{"compound": "In-Ga-O in the amorphous phase (In:Ga at. ratio 1:2)", "system": "Ga atom (bonded to 5 O; 3.71 Å from the defect) at an O vacancy (charge 0; the missing O was bonded to 1 In and 2 Ga; nearest metals In at 1.7 Å, Ga at 1.8 Å, Ga at 2.8 Å, Ga at 3.1 Å and In at 3.3 Å)", "method": "LAK on r2SCAN geometries", "remark": "such values missed their lab check; a learned potential made the glass; includes a lasting rearrangement of the glass", "⁷¹Ga quadrupole coupling constant (C_Q) [MHz]": 24.9}